At the r²SCAN+rVV10 level, wurtzite AlN alloyed with Li and Si at 2.08% and 4.17% of the cation sites, respectively (stress-free, Al45Si2LiN48 SQS supercell, one configuration) shows an effective coordination number of Al of 4.0, a mean bond length around Al of 1.886 Å, an effective coordination number of Si of 4.0, a mean bond length around Si of 1.773 Å, an effective coordination number of Li of 4.0 and a mean bond length around Li of 2.019 Å. According to r²SCAN+rVV10, wurtzite AlN with In on 8.33% of the cation sites ((0001) film at +1% biaxial strain, one quasi-random Al44In4N48 cell) has an effective coordination number of Al of 4.0, a mean bond length around Al of 1.904 Å, an effective coordination number of In of 4.0, a mean bond length around In of 2.116 Å, an effective coordination number of N of 3.9 and a mean bond length around N of 1.912 Å. According to r²SCAN+rVV10, Al/Y co-doped ZrO2 (3.12/3.12 cat.%, antipolar o-phase, Pbca) with 1.56% of its O sites vacant for charge balance (stress-free, Zr30AlYO63 SQS supercell, one configuration) has an effective coordination number of Al of 4.9, a mean bond length around Al of 1.903 Å, an effective coordination number of Zr of 6.7, a mean bond length around Zr of 2.145 Å, an effective coordination number of Y of 6.9 and a mean bond length around Y of 2.276 Å. According to r²SCAN+rVV10, layered hexagonal (held flat) Al0.67Sc0.33N with In on 4.17% of the cation sites (stress-free, one quasi-random Al30Sc16In2N48 cell) has an effective coordination number of Al of 4.5, a mean bond length around Al of 1.977 Å, an effective coordination number of Sc of 4.9, a mean bond length around Sc of 2.114 Å, an effective coordination number of In of 4.9 and a mean bond length around In of 2.167 Å. At the r²SCAN+rVV10 level, the P21/c monoclinic phase of Hf0.5Zr0.5O2 with Al dopants at 6.25% of cation sites and charge-neutralizing O vacancies at 1.56% of sites (stress-free, Hf15Zr15Al2O63 SQS supercell, one configuration) shows an effective coordination number of Al of 5.2, a mean bond length around Al of 1.923 Å, an effective coordination number of Hf of 6.6, a mean bond length around Hf of 2.122 Å, an effective coordination number of Zr of 6.5 and a mean bond length around Zr of 2.129 Å. At the r²SCAN+rVV10 level, Al0.67Sc0.33N in the flat-layer P6_3/mmc-type hexagonal structure (planarity imposed), 16.7% of cation sites occupied by B (film constrained in plane to the (0001) net of the wurtzite phase, equibiaxial strain -2%, alloy modeled by one Al24Sc16B8N48 SQS) shows an effective coordination number of Al of 3.5, a mean bond length around Al of 1.848 Å, an effective coordination number of Sc of 4.0, a mean bond length around Sc of 2.054 Å, an effective coordination number of B of 2.8 and a mean bond length around B of 1.472 Å. At the r²SCAN+rVV10 level, antipolar orthorhombic (Pbca) Hf0.5Zr0.5O2 with Al on 12.5% of the cation sites and compensating vacancies on 3.12% of the O sites (stress-free, one quasi-random Hf14Zr14Al4O62 cell) shows an effective coordination number of Al of 5.2, a mean bond length around Al of 1.932 Å, an effective coordination number of Hf of 6.5, a mean bond length around Hf of 2.114 Å, an effective coordination number of Zr of 6.7 and a mean bond length around Zr of 2.141 Å. According to r²SCAN+rVV10, rutile TiO2 with 1 Al for Ti and 1 Ta for Ti in 8 formula units (lowest arrangement found, (101) film clamped to the lattice of RuO2, space group P1) (remark: not checked against measurements; for one orientation of the dopants) has an effective coordination number of Al of 6, a maximum displacement d_max of Al from its ideal site of 0.01 Å, a mean bond distance around Ta of 1.969 Å, a d_min of Ta bonds of 1.957 Å, an effective coordination number of Ta of 6 and a maximum displacement d_max of Ta from its ideal site of 0.02 Å. At the r²SCAN+rVV10 level, zinc blende Al0.67Sc0.33N with Ga on 16.7% of the cation sites (stress-free, one quasi-random Al24Sc16Ga8N48 cell) shows an effective coordination number of Al of 4.0, a mean bond length around Al of 1.911 Å, an effective coordination number of Sc of 4.0, a mean bond length around Sc of 2.072 Å, an effective coordination number of Ga of 4.0 and a mean bond length around Ga of 1.962 Å. According to r²SCAN+rVV10, Pca2_1 Hf0.5Zr0.5O2:(Al,Ga) with 3.12% Al and 3.12% Ga on the cation sublattice and 1.56% charge-compensating V_O on the O sublattice (stress-free, Hf15Zr15AlGaO63 SQS supercell, one configuration) has an effective coordination number of Al of 4.1, a mean bond length around Al of 1.854 Å, an effective coordination number of Hf of 6.6, a mean bond length around Hf of 2.127 Å, an effective coordination number of Zr of 6.5 and a mean bond length around Zr of 2.135 Å. According to r²SCAN+rVV10, B-doped zinc-blende Al0.75Sc0.25N (12.5% of cations replaced) (stress-free, Al30Sc12B6N48 SQS supercell, one configuration) has an effective coordination number of Al of 4.0, a mean bond length around Al of 1.900 Å, an effective coordination number of Sc of 4.1, a mean bond length around Sc of 2.080 Å, an effective coordination number of B of 3.2 and a mean bond length around B of 1.548 Å. According to r²SCAN+rVV10, the flat-layered hexagonal phase of AlN, with out-of-plane buckling not allowed (on a wurtzite-phase (0001) template at -2% epitaxial strain) has an effective coordination number of Al of 3.2, a mean bond length around Al of 1.768 Å, an effective coordination number of N of 3.2 and a mean bond length around N of 1.768 Å. According to r²SCAN+rVV10, zinc blende AlN with Zn on 8.33% of the cation sites and Ta on 4.17% of the cation sites (stress-free, one quasi-random Al42Zn4Ta2N48 cell) has an effective coordination number of Al of 3.9, a mean bond length around Al of 1.890 Å, an effective coordination number of Ta of 4.0, a mean bond length around Ta of 1.938 Å, an effective coordination number of Zn of 3.9 and a mean bond length around Zn of 2.020 Å. At the r²SCAN+rVV10 level, layered hexagonal (held flat) Al0.67Sc0.33N with B on 2.08% of the cation sites (stress-free, one quasi-random Al31Sc16BN48 cell) shows an effective coordination number of Al of 4.4, a mean bond length around Al of 1.966 Å, an effective coordination number of Sc of 4.8, a mean bond length around Sc of 2.108 Å, an effective coordination number of B of 3.0 and a mean bond length around B of 1.571 Å. According to r²SCAN+rVV10, zinc blende AlN with Ca on 25% of the cation sites and Ta on 12.5% of the cation sites (stress-free, one quasi-random Al30Ca12Ta6N48 cell) has an effective coordination number of Al of 3.8, a mean bond length around Al of 1.905 Å, an effective coordination number of Ta of 3.9, a mean bond length around Ta of 1.955 Å, an effective coordination number of Ca of 3.9 and a mean bond length around Ca of 2.305 Å. According to r²SCAN+rVV10, Zn+Zr co-substituted AlN in the zinc blende structure (cation site fractions: Zn 25%, Zr 25%) (stress-free, Al24Zn12Zr12N48 SQS supercell, one configuration) has an effective coordination number of Al of 3.9, a mean bond length around Al of 1.903 Å, an effective coordination number of Zr of 4.0, a mean bond length around Zr of 2.062 Å, an effective coordination number of Zn of 3.9 and a mean bond length around Zn of 2.045 Å.